Within PBEsol, the band of the Si-O stretch of OH bonded to Si (mixed with the bend of OH bonded to Si; motion of the slab's own bonds; the higher in wavenumber of 2 such; 2 modes per cell) at the reacting site after the step O-Ru(C5H5)* + H2O + H2O → O-Ru(OH)* + CpH + H2O (earlier: RuCp2 binds at O-H and loses Cp as CpH) on α-cristobalite SiO2(101) with a single-silanol density of 4.9 nm⁻² (simulation cell of 1.6 nm²) (remark: the product may have lower forms) is found to have a mean length of the stretching bonds of 1.629 Å.